Calculated properties

## wurtzite aluminium nitride, Os on the Al site, charge 0, spin 1/2, about Cs symmetry, nucleus: N with 3 Al at 1.85 to 1.88 Å and 1 Os at 2.04 Å, 2.04 Å from the atom with the most spin, mean of 2 alike
PBEsol on HSE06 geometries results
isotropic ¹⁴N hfcc: 3.47 MHz
¹⁴N anisotropic hyperfine constant b (A∥ = a + 2b): 4.37 MHz
e²Qq/h (¹⁴N): 1.96 MHz
net spin within the atom's Voronoi cell: 0.089 electrons